Computed values

We ran HSE06 ΔSCF on r2SCAN+rVV10 geometries on an O atom (in C6H14O2Ti; bonded to C and Ti; one of 2 alike) of the adsorbed product of the step O-H* + O-Ti(OiPr)3* → (O)2Ti(OiPr)2* + iPrOH (earlier: Ti(OiPr)4 binds at O-H and loses OiPr as iPrOH) on a-InGaZnO4 with OH coverage of 6.9 nm⁻² (at a coverage of 0.86/nm²) (remark: not checked against measurements; one small patch, and a learned potential made the glass; the surface is metastable, as it has a lower form; the product may have lower forms) and found that its O 1s core-level shift (CLS) vs. O bonded to C and Ti in gas-phase Ti(OiPr)4 is -0.49 eV. When an O atom (bonded to 2 Ga and 1 Zn; 2.61 Å from the defect) at interstitial H (charge -1; as a hydroxyl; nearest metals Ga at 2.3 Å, Zn at 2.4 Å, Zn at 2.7 Å, In at 2.8 Å and Ga at 2.8 Å) in amorphous 1:3:2 indium-gallium-zinc oxide is calculated with r2SCAN (remark: such values missed their lab check; a learned potential made the glass; metals trap two of the electrons, and in HSE06 such forms are almost never as stable as charge +1; includes a lasting rearrangement of the glass), the ¹⁷O C_Q is 4.39 MHz and the asymmetry η_Q of the quadrupole coupling tensor is 0.20. We ran RPBE//r2SCAN+rVV10 on the reaction Al-N-H* + SiH2I2 → Al-N-SiH2I* + HI (next cycle's ligand exchange; following N-H* + AlMe3 → N-AlMe2* + CH4 and then N-AlMe2* + NH3 → N-AlMe(NH2)* + CH4 and then N-AlMe(NH2)* + NH3 → N-Al(NH2)2* + CH4; the grafted Al is bonded to one N and two NH2 of the surface) on β-Si3N4(0001) (NH2: 6.0/nm², NH: 6.0/nm²) (slab area 1.50 nm² per cell) (remark: r2SCAN+rVV10 missed its lab check on barriers; a barrierless path may exist; a higher saddle may lie on the way; the saddle covers only a later part of the step; the saddle covers only part of the step) and found that its reverse barrier from the adsorbed products is 0.44 eV. We ran a mean-field microkinetic model on r2SCAN+rVV10//rev-vdW-DF2 (worse than guessing on published processes) on thermal ALD Ir on Ir(111) substrates, precursor Ir(CH2CHCHCH2)Cp with O3 as first and H2 as second coreactant (doses: 10 Pa for 2 s then 100 Pa for 10 s then 100 Pa for 10 s, with 5 s purges) (remark: this model missed its lab check; the model has no sink for the precursor's carbon, so any that stays limits growth; no growth of Ir; that may be false, as this functional puts deposition too far uphill; not yet steady) and found that its net Ir atom uptake per ALD cycle at 100 °C is 0.077 atoms/nm². We ran r2SCAN+rVV10 on Pca2₁ Hf0.5Zr0.5O2 with 6.25% Sc on cation sites and 3.12% Cl on anion sites (zero stress, single Hf15Zr15Sc2O62Cl2 SQS, lowest-energy unconstrained switching path found, 32 f.u. reversed) (remark: not checked against measurements) and found that its ferroelectric switching energy barrier is 41.6 meV per formula unit. When an H on metal at an O vacancy holding one H (charge +1) in a-InZnO (In:Zn = 1:2) is calculated with LAK on r2SCAN geometries (remark: such values missed their lab check, which had only other elements; a learned potential made the glass; some sites include a lasting rearrangement of the glass), the size of the quadrupole coupling C_Q of ²H, mean over the 6 sites where it's bonded to 2 Zn is 0.056 MHz and the size of the quadrupole coupling C_Q of ²H, mean over the 3 sites where it's bonded to 3 Zn is 0.043 MHz. We ran HISS on a missing Si atom close to the Al2O3/Si(001) heterointerface (interface 1, upper Si (001) face/Al2O3, 4.6 Å on the Si side, 4 Si coordination at the site, E_F = E_V of Si, vs. Si) (remark: one site in one model; a nearby site is lower; a lower state of another sort isn't counted; not checked against measurements) and found that its ΔE_f, charge state +2 is 3.82 eV. When the reaction Si-O + H2 → Si-H + H-O of one molecule with one Si-O bond in a-La2Si2O7 (one site chosen for a low-lying TS, bond length 1.63 Å, attacked Si neighbors: 4 O, leaving O neighbors: 1 Si + 2 La, angles to the bond: 99°, 124°) is calculated with rev-vdW-DF2 on r2SCAN+rVV10 geometries (remark: barely checked against measurements; a learned potential made the glass; other bonds change too; probably about 0.2 eV too low, to judge by coupled cluster on molecules; the search is unsure in glasses with a metal; the highest of 2 saddles; includes a lasting rearrangement of the glass; a higher saddle may lie on the way), the saddle-point energy (isolated molecule + pristine glass taken as zero) is 1.59 eV.